Simulation summary

| crystal | space group | case | theory | remark | result |
|---|---|---|---|---|---|
| SrScAgSe3 | Cmcm | - | r²SCANh | - | median energy of the optical transitions 5.387 eV |
| TiIrGe | P-6m2 | Sb incorporated on the Ge sublattice (Sb_{Ge}), 1/12 substitution | DFT (LDA) | doubtful: it includes the strain energy of another functional's geometry | substitution energy 0.97 eV |